Calculated properties

| Formula | System | Method | Bond length Sn-F [Å] | Bond length Sn-O [Å] |
|---|---|---|---|---|
| fluorinated rutile-type SnO2(110) with 4.7 F/nm² in on-top sites and 4.7 F/nm² in bridge sites | surface Sn atom (bonded to F and 5 O; 1.9 Å below the surface's top heavy atom; one of 6 alike) | r2SCAN+rVV10 | 1.90 | 2.09 |